First-principles data

- bare, unpassivated (111) Cu<sub>2</sub>O, surface O atom (bonded to 3 Cu; level with the surface's top heavy atom; one of 4 alike): r²SCAN+rVV10 (remark: another termination may be more stable; the surface is metastable, as it has a lower form) interatomic distance between bonded O and Cu atoms 1.80 angstrom